Calculated properties

r²SCAN + spin-orbit coupling predicts that Co5IrPt6 (space group Immm) has an Ir orbital moment for magnetization along the b axis of 0.138 μ_B and an orbital moment per Ir atom (M ∥ c) of 0.096 μ_B. r2SCAN meta-GGA gives CaPtCuSi2 (space group I-4m2) a V_zz(Pt) of -2.25 ×10²¹ V/m² and an EFG asymmetry parameter η at the Pt site of 0.00. r2SCAN meta-GGA gives Co3Ga4 (space group R-3m) (remark: The state that began with all its spins parallel has moments of quite other sizes, and lies 5.7 meV per spin above this order in r2SCAN, which is far less than in the model. So its spins don't follow the model, and none of these values can be relied on) an asymptotic Curie temperature of -41 K. r2SCAN meta-GGA gives the 193Ir Mössbauer spectrum of Ir2In3 (space group P-3m1) an iridium quadrupole splitting Δ of -0.45 mm/s, a V_zz(Ir) of -2.90 ×10²¹ V/m² and an EFG asymmetry parameter η at the Ir site of 0.00.